First-principles data

FeCoSn4 (I422, No. 97) | optB86b-vdW | DOS within ~0.2 eV of EF: 0.751 states/eV per atom | near-EF spin polarization: -32.02 % | maximum spin magnetic moment on a single atom: 1.238 μ_B
RhPt2AlGa (Cmmm, No. 65), under biaxial strain of +2.4% in the (100) plane, other dimensions fixed | PBEsol | DOS within ~0.2 eV of EF: 0.274 states/eV per atom | strain energy Es: 21.53 meV/atom | mean in-plane normal stress in the tension-positive convention: 9.502 GPa
Cr2Cu5Ni (I4/mmm, No. 139), using the Cr2Co5Ni cell parameters | PBEsol | DOS within ~0.2 eV of EF: 0.689 states/eV per atom | near-EF spin polarization: 7.38 % | maximum spin magnetic moment on a single atom: 2.890 μ_B
Pb2Sn2AsSb3 (C2/m) | vdW-DF2 | DOS within ~0.2 eV of EF: 0.797 states/eV per atom
IrSn2 (Fm-3m, No. 225) | HSEsol | DOS within ~0.2 eV of EF: 0.356 states/eV per atom | Fermi-surface average of vF: 8.863 10⁵ m/s
Ti (R-3m, No. 166) | r²SCAN | DOS within ~0.2 eV of EF: 1.082 states/eV per atom | Fermi-surface average of vF: 2.952 10⁵ m/s
Fe6RuGe (P4/mmm) | r²SCAN | DOS within ~0.2 eV of EF: 0.704 states/eV per atom | near-EF spin polarization: -28.08 % | maximum spin magnetic moment on a single atom: 2.661 μ_B
Cr5Fe3 (Cmmm, No. 65) | LDA | DOS within ~0.2 eV of EF: 1.104 states/eV per atom | near-EF spin polarization: 31.22 % | maximum spin magnetic moment on a single atom: 1.820 μ_B
In2NiAu3Sn3 (P3m1, No. 156) | vdW-DF3-opt2 | DOS within ~0.2 eV of EF: 0.451 states/eV per atom
In2Se (Fmm2, No. 42) | r²SCAN | DOS within ~0.2 eV of EF: 0.255 states/eV per atom | Fermi-surface average of vF: 7.016 10⁵ m/s
CuZnGa2 (Cmcm, No. 63), -3% (010) biaxial strain | MS0 | DOS within ~0.2 eV of EF: 0.249 states/eV per atom
MnCo (Pm-3m), +4.5% uniaxial strain along [001] | MS1 | DOS within ~0.2 eV of EF: 0.716 states/eV per atom | Fermi-surface average of vF: 3.775 10⁵ m/s | near-EF spin polarization: 78.85 % | maximum spin magnetic moment on a single atom: 3.043 μ_B | strain energy Es: 14.75 meV/atom | longitudinal stress in uniaxial tension (+) or compression (−): 8.349 GPa